DFT results

With vdW-DF3-opt2, we obtain for LaH2I (P-3m1) (+5.4% shear strain between [11-20] and [0001]) an energy relative to the unstrained cell of 1.615 meV/atom and a shear stress of 0.438 GPa.
With DFT (r2SCAN), we obtain for TlHfS₂Cl (P2₁/m, #11) (+3% uniaxial strain along [010]) an energy relative to the unstrained cell of 6.059 meV/atom and a uniaxial stress, positive in tension of 2.395 GPa.
With DFT (PBEsol), we obtain for ordered Mg₀.₅Zn₀.₂₅Cd₀.₂₅Te (Pm, #6) (-1.2% biaxial strain in the (001) plane) an energy relative to the unstrained cell of 1.760 meV/atom and a mean in-plane stress, positive in tension of -0.731 GPa.
With SevenNet-0 (machine-learned potential), we obtain for CsLi₂BiBr₆ (R3̄, #148) (+1% biaxial strain in the (10-10) plane, other dimensions held) an energy relative to the unstrained cell of 0.527 meV/atom and a mean in-plane stress, positive in tension of 0.214 GPa.